## adsorbate-free GaAs(110), reaction Te (adatom) + As (top layer) → Te (top layer) + As (adatom) (incorporation of an adatom), 1.35 nm² cell
r2SCAN+rVV10 results
mean length of the Te atom's bonds to the host (as an adatom): 2.71 Å
mean length of the Te atom's bonds to the host (in the top layer): 2.76 Å